{"compound": "Ge2SeCTe5", "space_group": "P3m1", "method": "PBE", "remark": "doubtful: it includes the strain energy of another functional's geometry", "E_form [eV per atom]": 0.48}
{"compound": "MgY4ScFe2", "space_group": "R-3m", "system": "at the lattice parameters of MgY4ScOs2", "method": "PBE", "N(E) within ~0.2 eV of EF [states/eV per atom]": 1.508, "spin polarisation near the Fermi level [%]": -46.05, "largest single-site spin moment (m_max) [Bohr magnetons]": 1.909}
{"compound": "FeCoPtNi", "space_group": "Pmmm", "method": "PBE", "longest Pt bond length in the first coordination shell [Å]": 2.615}
{"compound": "FeCo2", "space_group": "C2/m", "system": "+1.5% uniaxial strain along [001]", "method": "SevenNet-0 (machine-learned potential)", "volume per atom [A^3/atom]": 11.2}
{"compound": "Sc", "space_group": "Im-3m", "method": "MACE-MPA-0 (machine-learned potential)", "elastic stiffness constant C11 [GPa]": 28.51, "elastic stiffness constant C12 [GPa]": 51.77, "elastic stiffness constant C44 [GPa]": 19.26}
{"compound": "rhombohedral elemental bismuth", "space_group": "R-3m", "method": "PBE", "remark": "doubtful", "relative total energy (Pm-3m phase taken as zero) [meV/atom]": -56.90}
{"compound": "WMo2ReS8", "space_group": "P3m1", "system": "-1% biaxial strain in the (0001) plane", "method": "PBE+D3(BJ)", "unit-cell edge length a [Å]": 3.117, "unit-cell parameter c [Å]": 24.15, "crystal density [g/cm3]": 6.689, "avg. NN distance rNN [Å]": 2.397, "smallest first-neighbour distance of tungsten [Å]": 2.401, "longest W bond length in the first coordination shell [Å]": 2.402}
{"compound": "InGaPAs", "space_group": "P3m1", "system": "biaxially strained by -1.2% in the (0001) plane", "method": "GFN1-xTB (tight binding)", "remark": "without LO-TO splitting", "top zone-centre optical mode [1/cm]": 323}
{"compound": "B2Al3P2As3", "space_group": "Imm2", "method": "revTPSS", "effective mass of electrons [m_e]": 0.36}
{"compound": "SnCdO2", "space_group": "Cmc2_1", "method": "LDA", "remark": "doubtful: the gap is so narrow that the bands may be inverted", "effective mass of electrons [m_e]": 0.24}
{"compound": "Ga2BAl3N6", "space_group": "P31m", "system": "biaxially strained by -1% in the (0001) plane", "method": "HSE06@PBE", "calculated min. direct gap [eV]": 4.905}
{"compound": "Mg2MoN2I", "space_group": "P-6m2", "method": "PBEsol", "volume per atom [A^3/atom]": 15.3}
{"compound": "Mn2Ir3Ni3", "space_group": "P4mm", "method": "PBEsol", "crystal density [g/cm3]": 14.68, "avg. NN distance rNN [Å]": 2.519, "unit-cell edge length a [Å]": 3.718, "unit-cell parameter c [Å]": 7.057, "mean distance d_avg of the 12 nearest atoms from the Ir site [Å]": 2.616}
{"compound": "TiVRe", "space_group": "Imma", "method": "LDA", "N(E) within ~0.2 eV of EF [states/eV per atom]": 0.516}
{"compound": "W2S3Se", "space_group": "Pmm2", "system": "-1% strain applied along the [001] axis", "method": "PBE+D3(BJ)", "longest Se bond length in the first coordination shell [Å]": 2.523, "average strain perpendicular to the loading direction [%]": 0.172}
{"compound": "Be2ZnCd3SSe5", "space_group": "P3m1", "method": "PBE", "hole eff. mass (directional harmonic avg.) [m_e]": 0.337, "Voigt–Reuss–Hill shear modulus [GPa]": 20.83, "modulus of elasticity (Hill average) [GPa]": 55.28, "elastic stiffness constant C11 [GPa]": 74.53, "elastic stiffness constant C12 [GPa]": 37.50}